First-principles data

Task: estimate the r2SCAN meta-GGA result for triclinic MnCoSrN2 [No. 1].
Answer: density 5.49 g/cm^3, signed distance to the hull of all other phases (positive above) 124 meV per atom, cohesive energy (E_coh) 4.41 eV atom⁻¹ and density of states at the Fermi energy 0.27 per eV per atom